CoH(PF₃)₄* → Co(PF₃)₄* + H* on Co-precovered Co/Si-terminated CoSi(100) (20.5 Co/nm²), 1.56 nm² cell; harmonic transition-state theory on RPBE//rev-vdW-DF2 (remark: may include the slab's own magnetism; it may split as it lands; may be too fast, as any rise to the separated fragments isn't counted; the reactant is unbound in this method, so this means little); 200 °C forward rate constant, log10(k/s⁻¹) 10.9; 300 °C forward rate constant, log10(k/s⁻¹) 11.2; 400 °C forward rate constant, log10(k/s⁻¹) 11.5
the reaction Al(C2H5)3* → Al(C2H5)2* + C2H5* on Al-terminated RuAl(100) precovered with 5.6 Cl per nm², 1.07 nm² cell; harmonic transition-state theory on r2SCAN+rVV10//rev-vdW-DF2 (remark: the same calculation in rev-vdW-DF2 missed its lab check on clean surfaces' barriers; the search may have missed a lower arrangement of the layer; may be too fast, as any rise to the separated fragments isn't counted); 200 °C forward rate constant, log10(k/s⁻¹) 9.1; 300 °C forward rate constant, log10(k/s⁻¹) 9.8; 400 °C forward rate constant, log10(k/s⁻¹) 10.4
Zn(C₂H₅)₂* → Zn(C₂H₅)* + C₂H₅* on Ir(111) precovered with 6.8 Cl atoms/nm², 1.03 nm² cell; harmonic transition-state theory on RPBE//rev-vdW-DF2 (remark: an adsorbed state may be short-lived; it may split as it lands; the saddle is mainly another motion than the bond's breaking; may be too fast, as any rise to the separated fragments isn't counted; the reactant is unbound in this method, so this means little); 200 °C forward rate constant, log10(k/s⁻¹) 10.9; 300 °C forward rate constant, log10(k/s⁻¹) 11.1; 400 °C forward rate constant, log10(k/s⁻¹) 11.3
reaction Mo(CH2CHCH2)Cp(CO)2* → Mo(CH2CHCH2)Cp(CO)* + CO* on Mo(110) precovered with 9.1 NH per nm², 1.75 nm² cell; harmonic transition-state theory on rev-vdW-DF2 (remark: this method missed its lab check on clean surfaces' barriers; the layer has a lower arrangement that the search missed; may be too fast, as any rise to the separated fragments isn't counted); 200 °C forward rate constant, log10(k/s⁻¹) 1.4; 300 °C forward rate constant, log10(k/s⁻¹) 3.5; 400 °C forward rate constant, log10(k/s⁻¹) 5.1; log10 of the reactive sticking coefficient at 300 °C, neglecting site blocking by the layer 0.0
the reaction WCl5* → WCl4* + Cl* on Si-terminated tetragonal WSi2(112) precovered with 5.6 I per nm², 1.24 nm² cell; harmonic transition-state theory on optB88-vdW//rev-vdW-DF2 (remark: the same calculation in rev-vdW-DF2 missed its lab check on clean surfaces' barriers; the surface itself rearranges; the layer rearranges into a higher form than its reference, and a lower one may exist; the layer has a lower arrangement that the search missed; may include a further rebuilding of the surface; may be too fast, as any rise to the separated fragments isn't counted); 200 °C forward rate constant, log10(k/s⁻¹) 9.6; 300 °C forward rate constant, log10(k/s⁻¹) 10.1; 400 °C forward rate constant, log10(k/s⁻¹) 10.5
reaction HiPr-amd* → iPr-amd* + H* on Al-terminated NiAl(100), HiPr-amd: N,N'-diisopropylacetamidine, iPr-amd: N,N'-diisopropylacetamidinate; harmonic transition-state theory on r2SCAN+rVV10//rev-vdW-DF2 (remark: the same calculation in rev-vdW-DF2 missed its lab check on barriers); 200 °C forward rate constant, log10(k/s⁻¹) 3.8; 300 °C forward rate constant, log10(k/s⁻¹) 5.6; 400 °C forward rate constant, log10(k/s⁻¹) 6.8; 300 °C reverse rate constant per site at unit coverages, log10(k/s⁻¹) -1.2; log10 of the reactive uptake coefficient per gas-surface collision at T = 300 °C 0.0
the reaction cyclo[CCH2CH2CHCCH2CHCH]* + O* → cyclo[CCH2CHCHCCH2CHCH]* + OH* on Rh(100); harmonic transition-state theory on optB88-vdW//rev-vdW-DF2 (remark: the same calculation in rev-vdW-DF2 missed its lab check on barriers); lg(kf/s⁻¹) at 200 °C, site-normalised, unit coverages 1.7; lg(kf/s⁻¹) at 300 °C, site-normalised, unit coverages 3.6; lg(kf/s⁻¹) at 400 °C, site-normalised, unit coverages 4.9; 300 °C reverse rate constant per site at unit coverages, log10(k/s⁻¹) 1.8
the reaction Al(CH3)Cl* → AlCl* + CH3* on Al-terminated Al3Ta(110) precovered with 9.3 C per nm², 1.4 nm² cell; harmonic transition-state theory on rev-vdW-DF2 (remark: this method missed its lab check on clean surfaces' barriers; the surface itself rearranges; the layer rearranges into a higher form than its reference, and a lower one may exist; an adsorbed state may be short-lived; the layer has a lower arrangement that the search missed; the search may have missed a lower arrangement of the layer; may include a further rebuilding of the surface; only an estimate, as no saddle converged; may be too fast, as any rise to the separated fragments isn't counted); 200 °C forward rate constant, log10(k/s⁻¹) 10.5; 300 °C forward rate constant, log10(k/s⁻¹) 10.9; 400 °C forward rate constant, log10(k/s⁻¹) 11.1
reaction Al(iPr-amd)Cl2* → Al(iPr-amd)Cl* + Cl* on Al/Cu-terminated θ-CuAl2(101), iPr-amd: N,N'-diisopropylacetamidinate; harmonic transition-state theory on r2SCAN+rVV10//rev-vdW-DF2 (remark: the same calculation in rev-vdW-DF2 missed its lab check on barriers); 200 °C forward rate constant, log10(k/s⁻¹) 12.3; 300 °C forward rate constant, log10(k/s⁻¹) 12.4; 400 °C forward rate constant, log10(k/s⁻¹) 12.4; 300 °C reverse rate constant per site at unit coverages, log10(k/s⁻¹) 8.0; log10 of the reactive uptake coefficient per gas-surface collision at T = 300 °C 0.0
the reaction Al(CH3CH(CH2)CH3)(EtCp)* → Al(CH3CH(CH2)CH3)* + (EtCp)* on Al/Ir-terminated IrAl(110); harmonic transition-state theory on RPBE//rev-vdW-DF2 (remark: an adsorbate's ring lies on the surface, and has nearly left its metal); 200 °C forward rate constant, log10(k/s⁻¹) 12.0; 300 °C forward rate constant, log10(k/s⁻¹) 12.3; 400 °C forward rate constant, log10(k/s⁻¹) 12.5
loss of one H atom from adsorbed CH₃OH to the Ru(0001) surface, leaving CH₂OH* and H*, at a CH₂CHCHCH₂ precoverage of 2.0 per nm², 1.02 nm² cell; harmonic transition-state theory on rev-vdW-DF2 (remark: this method missed its lab check on clean surfaces' barriers); 200 °C forward rate constant, log10(k/s⁻¹) 6.1; 300 °C forward rate constant, log10(k/s⁻¹) 7.2; 400 °C forward rate constant, log10(k/s⁻¹) 7.9; 300 °C reverse rate constant per site at unit coverages, log10(k/s⁻¹) 5.1
reaction AlH(Cp)* → AlH* + (Cp)* on Al/Co-terminated CoAl(110); harmonic transition-state theory on RPBE//rev-vdW-DF2 (remark: an adsorbate's ring lies on the surface, and has nearly left its metal); 200 °C forward rate constant, log10(k/s⁻¹) 6.6; 300 °C forward rate constant, log10(k/s⁻¹) 7.8; 400 °C forward rate constant, log10(k/s⁻¹) 8.6
surface step Ta(N(CH₃)₂)5(NH₃)* → Ta(N(CH₃)₂)4(NH₃)* + N(CH₃)₂*, ε-TaN(101̄1), N termination; harmonic transition-state theory on optB88-vdW//rev-vdW-DF2 (remark: the same calculation in rev-vdW-DF2 missed its lab check on barriers); 200 °C forward rate constant, log10(k/s⁻¹) 12.6; 300 °C forward rate constant, log10(k/s⁻¹) 12.6; 400 °C forward rate constant, log10(k/s⁻¹) 12.6; 300 °C reverse rate constant per site at unit coverages, log10(k/s⁻¹) -11.6
reaction Zr(N(CH3)2)2* → Zr(N(CH3)2)* + N(CH3)2* on Al-terminated D023-ZrAl3(110); harmonic transition-state theory on RPBE//rev-vdW-DF2 (remark: a much lower path may exist; no saddle was found on the path); 200 °C forward rate constant, log10(k/s⁻¹) 2.0; 300 °C forward rate constant, log10(k/s⁻¹) 4.0; 400 °C forward rate constant, log10(k/s⁻¹) 5.4; 300 °C reverse rate constant per site at unit coverages, log10(k/s⁻¹) 0.7
Cl elimination from SiCl₂N(C(CH₃)(NCH(CH₃)₂))(CH(CH₃)₂)* on Ni/Si-terminated NiSi(010), lattice axes ordered b < a < c, yielding SiClN(C(CH₃)(NCH(CH₃)₂))(CH(CH₃)₂)* + Cl*; harmonic transition-state theory on r2SCAN+rVV10//rev-vdW-DF2 (remark: the same calculation in rev-vdW-DF2 missed its lab check on barriers); 200 °C forward rate constant, log10(k/s⁻¹) 10.4; 300 °C forward rate constant, log10(k/s⁻¹) 10.8; 400 °C forward rate constant, log10(k/s⁻¹) 11.0; 300 °C reverse rate constant per site at unit coverages, log10(k/s⁻¹) 6.2
reaction Al(Me-amd)(C2H5)2* → Al(C2H5)2* + Me-amd* on Al/Cu-terminated η2-CuAl(001) (axes b < c < a), Me-amd: N,N'-dimethylacetamidinate; harmonic transition-state theory on RPBE//rev-vdW-DF2; 200 °C forward rate constant, log10(k/s⁻¹) 10.6; 300 °C forward rate constant, log10(k/s⁻¹) 11.1; 400 °C forward rate constant, log10(k/s⁻¹) 11.5; 300 °C reverse rate constant per site at unit coverages, log10(k/s⁻¹) 3.9; log10 of the reactive uptake coefficient per gas-surface collision at T = 300 °C -11.9
the reaction Ni(iPr-dad)* → Ni* + iPr-dad* on Al-terminated Ni2Al3(10-11), iPr-dad: 1,4-diisopropyl-1,4-diazabutadiene; harmonic transition-state theory on RPBE//rev-vdW-DF2 (remark: the barrier may be far too high, as the top wasn't joined to the reactant; no saddle, as the path falls straight to the products); 200 °C forward rate constant, log10(k/s⁻¹) 7.6; 300 °C forward rate constant, log10(k/s⁻¹) 8.6; 400 °C forward rate constant, log10(k/s⁻¹) 9.3
reaction Si2H6* → SiH3SiH2* + H* on Si-terminated PtSi(011) (axes b < a < c) precovered with 3.8 CH3 per nm², 1.58 nm² cell; harmonic transition-state theory on rev-vdW-DF2 (remark: this method missed its lab check on clean surfaces' barriers); 200 °C forward rate constant, log10(k/s⁻¹) 9.5; 300 °C forward rate constant, log10(k/s⁻¹) 9.9; 400 °C forward rate constant, log10(k/s⁻¹) 10.2; 300 °C reverse rate constant per site at unit coverages, log10(k/s⁻¹) -0.2
H-transfer step from adsorbed HCOOH to the Pt(111) surface, HCOOH* → HCOO* + H*; harmonic transition-state theory on r2SCAN+rVV10//rev-vdW-DF2 (remark: the same calculation in rev-vdW-DF2 missed its lab check on barriers); 200 °C forward rate constant, log10(k/s⁻¹) 8.4; 300 °C forward rate constant, log10(k/s⁻¹) 9.2; 400 °C forward rate constant, log10(k/s⁻¹) 9.7; 300 °C reverse rate constant per site at unit coverages, log10(k/s⁻¹) 6.3; log10 of the reactive uptake coefficient per gas-surface collision at T = 300 °C -0.5
adsorbed MoO₂Cl₂ reacting with adsorbed H to give adsorbed MoO₂Cl plus adsorbed HCl on the Si-terminated (110) surface of Mo₃Si precovered with 14.8 H per nm², 1.35 nm² cell; harmonic transition-state theory on rev-vdW-DF2 (remark: this method missed its lab check on clean surfaces' barriers; the layer rearranges into a higher form than its reference, and a lower one may exist; an adsorbed state may be short-lived; may be too fast, as any rise to the separated fragments isn't counted); lg(kf/s⁻¹) at 200 °C, site-normalised, unit coverages 3.9; lg(kf/s⁻¹) at 300 °C, site-normalised, unit coverages 5.7; lg(kf/s⁻¹) at 400 °C, site-normalised, unit coverages 6.9
the reaction SiH3CH3* → SiH2CH3* + H* on Si-terminated CoSi2(111) precovered with 0.7 iPr-dad per nm², 1.49 nm² cell, iPr-dad: 1,4-diisopropyl-1,4-diazabutadiene; harmonic transition-state theory on RPBE//rev-vdW-DF2 (remark: DFT didn't follow the whole path; an earlier saddle may be higher; the reactant is unbound in this method, so this means little); 200 °C forward rate constant, log10(k/s⁻¹) 8.5; 300 °C forward rate constant, log10(k/s⁻¹) 9.0; 400 °C forward rate constant, log10(k/s⁻¹) 9.3
reaction Al(N(CH3)2)* → Al* + N(CH3)2* on Al/Rh-terminated RhAl(110) precovered with 15.8 Al per nm², 1.01 nm² cell; harmonic transition-state theory on optB88-vdW//rev-vdW-DF2 (remark: the same calculation in rev-vdW-DF2 missed its lab check on clean surfaces' barriers; the surface itself rearranges); 200 °C forward rate constant, log10(k/s⁻¹) 9.0; 300 °C forward rate constant, log10(k/s⁻¹) 9.8; 400 °C forward rate constant, log10(k/s⁻¹) 10.4; 300 °C reverse rate constant per site at unit coverages, log10(k/s⁻¹) 12.3
reaction MoH(NH3)Cp2* → Mo(NH3)Cp2* + H* on Mo/N-terminated β-Mo2N(001); harmonic transition-state theory on RPBE//rev-vdW-DF2 (remark: an adsorbate's ring lies on the surface, and has nearly left its metal); 200 °C forward rate constant, log10(k/s⁻¹) 10.9; 300 °C forward rate constant, log10(k/s⁻¹) 11.4; 400 °C forward rate constant, log10(k/s⁻¹) 11.7; 300 °C reverse rate constant per site at unit coverages, log10(k/s⁻¹) 10.6